Simulation summary

According to GGA-PBEsol, Pb3SSe2 [P-3m1] ((0001) plane strained biaxially by +0.75%) has a softest optical mode frequency at q = 0 (negative if unstable) of 43.98 1/cm. According to MACE-MPA-0 (machine-learned potential), Ca2NiLi3Ga4 [P-4m2] has a softest optical mode frequency at q = 0 (negative if unstable) of 39.68 1/cm. At the r²SCAN level, TaNiCo4 [F-43m] (remark: doubtful) shows a softest optical mode frequency at q = 0 (negative if unstable) of 94.19 1/cm. At the EAM (force field) level, Ta5Pt [C2/m] shows a softest optical mode frequency at q = 0 (negative if unstable) of 68.81 1/cm.